Crystal, Symmetry, Case, Method, Average nearest-neighbor distance [Å], Minimum first-shell coordination distance d_min of Cu [Å], Maximum distance from Cu to its first-shell neighbors [Å]
AuCuSn2, P-3m1, "+1.6% biaxial strain in the (0001) plane, other dimensions held", PBE, 2.739, 2.668, 2.810